First-principles data

compound, symmetry, case, method, maximum PF/τ at 300 K [×10¹⁰ W/(m K² s)], maximum PF/τ at 600 K [×10¹⁰ W/(m K² s)], maximum PF/τ at 900 K [×10¹⁰ W/(m K² s)]
ZnSb₂F₈, C2/m, free holes, HSE06+SOC, 24, 35, 40